Simulation summary

| compound | space group | theory | mean longitudinal polar phonon [meV] |
|---|---|---|---|
| SrBiO(AsO4) | P-1 | r2SCAN | 50 |
| Sb8Se9S3 | P-1 | r²SCAN+rVV10 and r²SCAN | 19 |